| formula | case | method | remark | surface stress f along the 3.23 Å cell axis (f > 0 for tension) [N/m] | surface stress f$_⊥$ (perpendicular to the 3.23 Å cell edge, positive for tension) [N/m] | absolute in-plane shear surface stress parallel to the 3.23 Å cell edge [N/m] |
|---|---|---|---|---|---|---|
| isolated ZnO(10$\bar{1}$0) slab of 8 cation planes built from the P6_3mc wurtzite phase | zero adsorbate coverage | r2SCAN+rVV10 | not checked against measurements | -1.46 | -1.13 | 0.00 |